Computed values

| Crystal | Symmetry | System | Method | Elastic strain energy [meV per atom] | Average in-plane stress (σ_xx + σ_yy)/2 (tensile > 0) [GPa] |
|---|---|---|---|---|---|
| HfVMo2N4 | P3m1 | biaxially strained by +1% in the (0001) plane | PBEsol | 3.636 | 5.884 |